Calculated properties

transition-state theory on HSE06-D3(BJ)//r2SCAN+rVV10 run on (101)-oriented α-cristobalite SiO2 with single ≡Si–OH groups at a surface concentration of 4.9 nm⁻², bis(ethylcyclopentadienyl)ruthenium adsorbed on a full inhibitor layer of (dimethylamino)trimethylsilane (bound by SiMe3(NMe2) + H* → SiC3H9* + C2H7N; 2.5 per nm²), less one molecule per cell,, supercell area of 1.63 nm² (remark: not checked against measurements; with estimated vibrations) finished: Arrhenius parameter E_a of molecular desorption at 250 °C = 0.77 eV, base-10 logarithm of the rate constant for desorption of the intact molecule in s⁻¹ at 150 °C = 9.0, base-10 logarithm of the rate constant for desorption of the intact molecule in s⁻¹ at 250 °C = 10.8, base-10 logarithm of the rate constant for desorption of the intact molecule in s⁻¹ at 350 °C = 12.0